Calculated properties

## ZnNi2 [C2/m, No. 12]
DFT-r2SCAN results
d ln M/d ln V: 1.64
B: 183 GPa